Simulation summary

YScSe₂ [R-3m], neutral V_Sc center
functional: r2SCAN+rVV10
change of the net moment by a vacancy: 0.00 μB

Lu₂Ni₂Al [Immm]
functional: r2SCAN
bulk modulus: 107 GPa

RbYBr₄ [C2/c]
functional: r2SCAN+rVV10
density: 3.08 g/cm³
energy above competing phases: 60 meV/atom
cohesive energy: 3.91 eV/atom

Pb₃TiO₅ [P2₁]
functional: r2SCAN+rVV10
density: 8.01 g/cm³
energy above competing phases: 46 meV/atom
cohesive energy: 5.10 eV/atom

Y₃GaN [Pm-3m], (110) surface plane
functional: r2SCAN
surface energy: 1.34 J/m2

Ni7Ge4 [Imm2], (100) surface, no spin
functional: r2SCAN
work function: 4.92 eV

Sc₃CoC₄ [Immm], (100) surface plane
functional: r2SCAN
work function: 3.70 eV

Y₂PtZn₁₆ [R3m]
functional: r2SCAN+rVV10
density: 8.13 g/cm³
energy above competing phases: 5 meV/atom
cohesive energy: 2.55 eV/atom
states at Fermi level: 0.32 per eV per atom

A15 Zr₃Sn [Pm-3n], (310) surface plane
functional: r2SCAN
work function: 3.67 eV

rocksaline MgMoN₂
functional: r2SCAN
density: 6.38 g/cm³
energy above competing phases: -217 meV/atom
cohesive energy: 5.30 eV/atom

Ni₅(PO₄)₄ [P-1], (1-10) surface plane
functional: r2SCAN
surface energy: 0.67 J/m2

pyrochlore La₂Ir₂O₇
functional: r2SCAN
density: 8.90 g/cm³
energy above competing phases: 22 meV/atom
cohesive energy: 6.02 eV/atom
states at Fermi level: 0.38 per eV per atom

In₄SbAs₃ [P-43m], Hᵢ center
functional: r2SCAN+rVV10, against HSE06's band edges
formation energy of interstitial H⁺ at the valence-band top: 1.24 eV

Zn₃Al₂Te₆ [R3], neutral V_Al center
functional: r2SCAN+rVV10
change of the net moment by a vacancy: 1.79 μB

Nb₁₄S₅ [Pnma], (103) surface plane
functional: r2SCAN
surface energy: 1.74 J/m2

Zr₂Sb [I4/mmm]
functional: r2SCAN+rVV10
bulk modulus: 116 GPa

Ca₈La₈Fe₈RhSn₇O₄₈ [P1]
functional: r2SCAN+U
remark: the magnetic order is undecided
largest atomic moment: 4.02 μB
magnetisation: 0.01 T
lead of parallel spins over the best other order: -16 meV per magnetic atom

Pr₃Cu₄Sn₄ [Immm], (011) surface plane
functional: RPBE
adsorption energy of H by RPBE: -0.05 eV
adsorption energy of O by RPBE: -0.55 eV
adsorption energy of H less that of O by RPBE: 0.50 eV

CaAl₂Ge₂ [P-3m1], (0001) surface plane
functional: the study of adsorption in HSE06+D4 (starting from r2SCAN's structures)
adsorption energy of O by HSE06+D4: 0.34 eV

B1 ZrC, (100) surface plane, slab: large
functional: BEEF-vdW, on RPBE's structures
adsorption energy of O by BEEF-vdW: -0.34 eV
adsorption energy of OH by BEEF-vdW: -0.09 eV
adsorption energy of O less that of OH by BEEF-vdW: -0.25 eV

ZnSnSbAs [Cc]
functional: HSE06
theoretical least direct gap: 0.52 eV

MgPd₆Cu₂ [P4₂/mnm]
functional: r2SCAN
volume: 14.3 Å³/atom

Al₂BiP [I-42d], Ge_P center
functional: the study of a defect (r2SCAN+rVV10, against HSE06's band edges)
defect's formation energy in mid-gap, under the growth that favours it: 0.35 eV

NaSrSb [Pnma]
functional: HSE06
theoretical band gap: 1.74 eV